TeP2O6F2 in P-3, two-dimensional (2D) nanosheet, 1 layer by mTASK => ionization potential (IP) 7.11 eV
Ti6RuCo3Cu2 in P4mm, Ag substitutional on Ru (AgRu), 1 in 4 by PBEsol => average DOS within approximately ±0.4 eV of the Fermi level 1.113 states/eV per atom, spin polarization near EF 1.31 %, highest spin magnetic moment among all atomic sites 0.427 Bohr magnetons
GaAl5N5P in Cm, neutral N vacancy (site 5 of 5), 36-atom cell by SOGGA => total magnetization of the cell 1 Bohr magnetons, highest spin magnetic moment among all atomic sites 0.084 Bohr magnetons
Zr2Zn3 in Fdd2, (100) surface, 4.6 Å film by r2SCAN+SOC (remark: doubtful: it includes the strain energy of another functional's geometry) => surface energy 1.66 J m⁻²
Ti3AgAl4 in P2/m, neutral Ti monovacancy (VTi) (next to 8 Al and 4 Ti), 32-atom cell by HSEsol => average DOS within approximately ±0.4 eV of the Fermi level 0.506 states/eV per atom
V5Cr4Zn in P4/mmm, (110) surface, 4.1 Å film by r²SCAN => surface energy 2.84 J m⁻²
Sr2FeO3 in Immm, (010) surface, 7.6 Å film by HSE06 (remark: doubtful: the run may have ended in a false, metastable or unconverged electronic or spin state) => work function φ 2.67 eV
Pt2Pd7 in P-62m by PBEsol => average DOS within approximately ±0.4 eV of the Fermi level 1.722 states/eV per atom
ZrCuSn in P31m, neutral Zr-on-Sn antisite (6-fold site), 27-atom cell, from the pure elements by PBEsol => energy of formation 1.83 eV
CoCuF6 in C2/m, Ag substitutional on Cu (AgCu), 1 in 4 by HSE06 => highest spin magnetic moment among all atomic sites 3.274 Bohr magnetons
Ba3As2P in P-62m, neutral P-on-As antisite, 36-atom cell, from the pure elements by HSE06 (remark: doubtful: it includes the strain energy of another functional's geometry) => energy of formation 0.25 eV
GeSi2 in I4_1/amd, (101) surface, 15.2 Å film, hydrogen-capped by HSE06 => electron affinity (EA) 3.42 eV
In3Ga2AsNSb3 in P1 by N12 => E_mix (ref. In3Ga2N2Sb3 and In3Ga2As2Sb3, both C2) 4.065 meV/atom
Cd4ZnSeTe4 in I-4m2, (100) surface, 9.0 Å film by r²SCAN => surface energy 0.28 J m⁻²
LaCrCl6 in Fm-3m by HSE06 (remark: doubtful) => hole effective mass (harmonic mean over directions) 1.792 m0
Zr8N3O2 in C2/m, (110) surface, 11.0 Å film by rVV10 => work function φ 3.47 eV